First-principles data

In$_{3}$Pd$_{2}$Hf$_{3}$ (P$\bar{6}$2m, #189) was studied in PET-MAD-S 1.6 (machine-learned potential) (remark: without LO-TO splitting), where its highest zone-center phonon equals 172 cm-1.
Within DFT-PBEsol, GaCuMg$_{4}$ (I422, #97) is found to have a volume of 18.8 Å³/atom.
ZrTe$_{2}$ (P6$_{3}$mc, #186) was studied in r2SCAN+D3(BJ), where its volume equals 31.5 Å³/atom.
Within DFT-HSE06, Sc$_{2}$AgLiSe$_{4}$ (I$\bar{4}$, #82) is found to have a formation energy of -1.40 eV/atom.